Crystal  Symmetry  Case  Method  Remark  E_f [eV]
intermetallic BaMg2Au2  #139  neutral Mg-site vacancy (VMg), 25-atom supercell, elemental reference states  HSE06 hybrid DFT  doubtful: it includes the strain energy of another functional's geometry  1.1